DFT results

With PET-OMAD-S (machine-learned potential), we obtain for Ga3NPAs (space group #156) (remark: without LO-TO splitting) a highest-frequency Γ mode without LO–TO splitting of 551 cm^-1.